Simulation summary

SrPdS2O in Cmcm by r2SCAN meta-GGA -> computed band gap 0.0 eV
F in Cmce, P = 4 GPa by HSE06+D3 -> volume 12 Å³ per atom
AgInGeSe4 in I-4 by GAM (remark: doubtful) -> hole mass (harmonic mean over directions) 1.487 m_e
Ir3Ge in Pm-3m by rVV10 -> lowest optical phonon at the zone centre (negative if imaginary) 42.08 cm⁻¹
monoclinic Y2O3 in C2/m by r2SCAN meta-GGA -> hole mass (harmonic mean over directions) 1.357 m_e, median energy of the optical transitions 9.428 eV
CaIn2GeO6 in R-3, R-3 ordering, 20% unlike pairs by r2SCAN meta-GGA -> volume 12 Å³ per atom
Cs2LiMnH6 in P-3m1 by CAM-B3LYP -> largest spin moment on one atom 1.730 μB
AgSn2Se3 in Immm, biaxial ε∥ = +2%, (001) plane by r2SCAN meta-GGA -> volume 25 Å³ per atom
HfMnPd6 in P4/mmm by HSE06 hybrid DFT -> computed band gap 0.0 eV
BeCd3S2Se2 in R3m by r2SCAN meta-GGA -> volume 24 Å³ per atom
CrMn2AlB4 in Pmmm by PBEsol+DMFT -> largest lasting moment of a d shell in the paramagnet 0.602 μB, largest instantaneous moment of a d shell 1.934 μB, mass enhancement of the quasiparticles 1.619
Si4CSn3 in Cm, P = 0.5 GPa by DFT (PBEsol) -> volume 21 Å³ per atom
Sn3HfO8 in C222, lattice fixed to that of Sn3GeO8 by HSE06 hybrid DFT -> mean distance to the nearest neighbour 2.001 Å, mean distance from the Hf site to its 6 nearest neighbours 2.038 Å
Cs2AgCuTe2 in P-6m2 by DFT (PBEsol) -> hole mass (harmonic mean over directions) 0.147 m_e, shear modulus (Hill average) 16.10 GPa, Young's modulus (Hill average) 40.78 GPa, elastic constant C11 67.43 GPa, elastic constant C12 31.40 GPa
CdAsP in C2 by SCAN -> computed band gap 0.0 eV
NaP3 in C2/m by DFT (PBEsol) -> median energy of the optical transitions 1.304 eV
HfTa3Si2Ge2 in Pm by DFT-LDA -> computed band gap 0.0 eV
C3H12AlN in R3m, biaxial ε∥ = +3.6%, (11-20) plane by rVV10 -> volume 9 Å³ per atom
V3Nb3Ge2Si in P-62m, spins ferromagnetic by AM05 -> density of states within about 0.4 eV of the Fermi level 0.819 states/eV per atom, spin polarisation near the Fermi level -11.23 %, largest spin moment on one atom 0.870 μB
NbCu2CoAl2 in Pmma by DFT (PBEsol) -> volume 13 Å³ per atom
ScAgCu2F8 in I-4 by HSE06 hybrid DFT -> computed band gap 2.9 eV
1T-TaS2, +1% uniaxial strain parallel to [11-20] by r2SCAN+D3(BJ) -> mean transverse strain -0.196 %
TiPt2Al4 in R-3m by r2SCAN meta-GGA -> lattice constant a 4.276 Å, lattice constant c 20.88 Å, density 8.229 g/cm³, mean distance to the nearest neighbour 2.553 Å, shortest distance from Ti to its first shell of neighbours 2.734 Å, longest distance from Ti to its first shell of neighbours 2.993 Å
CsNa2Bi in R3m by HSE12s -> computed band gap 0.3 eV
VMnCo4Ga2 in R3m, R3m order with 25% unlike pairs by PET-OMat-S (machine-learned potential) -> volume 12 Å³ per atom
C6H6In2F2O4 in P-1, P = 1 GPa by r2SCAN+D3(BJ) -> electron effective mass 0.93 electron masses
Hg4Cd2SeTe5 in Cm by r2SCAN meta-GGA -> volume 34 Å³ per atom
C7H10O5 in P21 by rVV10 (remark: doubtful) -> hole mass (harmonic mean over directions) 7.620 m_e
PdPtNiSi3 in Pmm2 by DFT (PBEsol) -> volume 14 Å³ per atom
Ba3GaAlSn2 in Imm2 by HISS+SOC -> computed band gap 0.0 eV
SrPbPBr in Pmm2 by rVV10 -> median energy of the optical transitions 3.370 eV
Sn3Si5C6Ge2 in P3m1, biaxial ε∥ = +0.8%, (0001) plane by r2SCAN+rVV10 (remark: doubtful: a label or description may not fit the structure that was computed) -> longest distance from Si to its first shell of neighbours 2.012 Å